When the initial uptake of tricarbonyl(trimethylenemethane)ruthenium after the inhibitor butylphosphonic acid (100 Pa; a layer with a one-molecule gap in each cell wherever it stays) on TiN(111), with a full layer of O in the places of the next N, and H on one O in three versus amorphous SiO2 with 4.1 OH per nm² (precursor at 10 Pa) is calculated with transition-state theory on rev-vdW-DF2//r2SCAN+rVV10 (no better than guessing on published processes) (remark: this method missed its lab check on sticking probabilities; first steps on ideal surfaces, not a film's selectivity; one patch of a glass that a learned potential made; the limits are for a further step that takes 1 s or no time; the reference surface relaxed to a lower form; the slab has a lower form; this approach missed its lab check on selectivity; uptake on SiO2 may be too high; uptake on oxidised TiN is rough), the lower end of the estimated range of log10 of the oxidised TiN versus SiO$_{2}$ uptake-rate ratio at 350 °C is 0.3 and the log10 of the oxidized-TiN/SiO$_{2}$ uptake rate ratio, upper limit, at 350 °C is 2.5.